Simulation summary

1. scrutinyite-type tin dioxide, (023) surface plane, top layer SnO2, then SnO2, from the bulk band edges: HSE06 hybrid DFT conduction band minimum below the vacuum level 5.3 eV; vs measured: SnO2 (P42/mnm): electron affinity = 4.8 eV
2. NASICON-type BaZr4(PO4)6, chlorine on the oxygen site (ClO), Wyckoff site 18f, x = 0.07, y = 0.22, z = 0.7: r²SCAN with HSE06 band edges spectral width of the emission at T = 300 K (h⁺ capture, initial q = -1) 0.90 eV
3. monoclinic hafnia, sulfur–strontium defect pair (SO–SrHf): r2SCAN meta-GGA (remark: S_O–Sr_Hf(+4) may not be converged; the host may rearrange around Sr_Hf(0)) binding energy of the complex for S_O^{••••} + Sr_Hf^{×} ⇌ (S_O-Sr_Hf)^{••••} (> 0 is attractive) 3.72 eV
4. 2H-tungsten diselenide (P6_3/mmc), chlorine on the selenium site (ClSe): HSE06 hybrid DFT (remark: at or just beyond a band edge in HSE06) acceptor ionization energy (0/-) 1.50 eV, (0/-) defect level below the bottom of the conduction band -0.05 eV
5. triclinic K2PbO2 (potassium plumbite) (P-1), (01-1) surface plane, top layer 2 K, then K2PbO3: r2SCAN meta-GGA average surface stress (fxx + fyy)/2 (positive in tension) 0.3 N/m
6. rhombohedral ZrNCl (zirconium nitride chloride) (R-3m), neutral vacancy on the nitrogen sublattice (VN), N-rich growth conditions: r²SCAN+rVV10 ΔEf 3.5 eV
7. tetragonal AgGaSiS4 (I-4), vacancy on the gallium sublattice (VGa): r²SCAN with HSE06 band edges (remark: further charges may be stable) unpaired-electron count n_unp at a net charge of +1 0.00, unpaired-electron count n_unp at a net charge of -1 0.00, unpaired-electron count n_unp at a net charge of -2 1, unpaired-electron count n_unp at a net charge of -3 0.00
8. L12 TiAl3 (Pm-3m), (100) surface, ending in 2 Al over TiAl and, on the other side, ending in TiAl over 2 Al: r2SCAN meta-GGA average surface formation energy 1.58 J/m2, mean tensile surface stress averaged over in-plane directions 2.3 N/m